At the RPBE//rev-vdW-DF2 level, the reaction Ru(cymene)(chd)* → Ru(chd)* + cymene* on Ru(10-15) precovered with 5.9 CO per nm² (1.69 nm² cell, chd: 1,3-cyclohexadiene, cymene: p-cymene) (remark: the barrier may be too high, as the path starts above the reactants' lowest state; any barrier to entering the layer is left out; only an estimate, as no saddle converged) shows a transition-state energy relative to the gas-phase reactant of 2.80 eV.